Simulation summary

r2SCAN gives Zr2SiGe in Immm (lattice fixed to that of Ti2SiGe) a mean distance to the nearest neighbour of 2.615 Å and a mean distance from the Zr site to its 12 nearest neighbours of 2.801 Å. PBEsol predicts that Sn5Ge4C in R3m (remark: doubtful) has a density of states within about 0.2 eV of the Fermi level of 0.142 states/eV per atom. GFN1-xTB (tight binding) predicts that GaIn3P4 in P3m1 has a volume of 25.4 Å³/atom. PBE gives AlGa2InAs4 in Cm (remark: doubtful: the gap is so narrow that the bands may be inverted) a mean electron effective mass of 0.02 m_e. PBE gives CdMgLi2 in Fm-3m a density of states within about 0.2 eV of the Fermi level of 0.360 states/eV per atom and a mean Fermi velocity of 9.741 10⁵ m/s. PBEsol predicts that β-AlLi (-0.75% (001) biaxial strain) has a density of 1.797 g/cm³, a mean distance to the nearest neighbour of 2.731 Å, a shortest distance from Li to its first shell of neighbours of 2.731 Å, a longest distance from Li to its first shell of neighbours of 2.731 Å and a strain normal to the (001) plane of 0.830 %. In the lab, unstrained AlLi (δ, cubic, Fd-3m) shows a density of 1.725 g/cm³. PBE gives MoWS4 in P-6m2 a mean electron effective mass of 0.56 m_e. PBE+D3(BJ) predicts that Hf4S7Se in Pm has a volume of 22.2 Å³/atom. HSE06@PBE gives ZrHf3S8 in Pmm2 a calculated smallest direct gap of 1.824 eV. TPSS gives NbPb2ScO6 in Pmm2 (+1.6% uniaxial deformation along [010], cell otherwise fixed) an energy relative to the unstrained cell of 2.009 meV/atom and a uniaxial stress, positive in tension of 3.445 GPa. PBE predicts that ZrTiSi2 in Pmn21 has a formation energy of -0.84 eV/atom. HSE06@PBE gives GeSi5N8 in Pm ((010) plane strained biaxially by +1%, remaining dimensions unchanged) a calculated smallest direct gap of 5.584 eV.